compound	symmetry	case	theory	result
ThOsH6	R-3m, no. 166	-	SCAN+rVV10	volume per atom 8 A^3/atom
L12 Ni3Sn	-	[001] axis strained by +1.6%, remaining dimensions unchanged	PET-OMAD-S (machine-learned potential)	strain energy per atom 2.483 meV atom⁻¹; σ_uniaxial (tensile > 0) 4.021 GPa
K2Na2TiTe4	C222, no. 21	under biaxial strain of -2% in the (100) plane	hybrid DFT (HSE06)	calculated band gap Eg 2.1 eV
NbVCN	P-6m2, no. 187	-	DFT (r2SCAN)	enthalpy of formation -0.7 eV/atom
Hf2SnSe6	P-3m1, no. 164	under biaxial strain of +1% in the (0001) plane	N12-SX	calculated direct gap Eg,dir 1.856 eV
CrB-type NiB	-	uniaxially strained by -4.5% along [010]	HISS	lowest optical phonon frequency at Γ (imaginary shown as negative) 222.6 cm-1
ordered NiSn1.25Ge0.75	P-43m, no. 215	-	hybrid DFT (HSE06)	lowest optical phonon frequency at Γ (imaginary shown as negative) 53.93 cm-1
HfSiC2	Pmn21	-	DFT (r2SCAN)	volume per atom 11 A^3/atom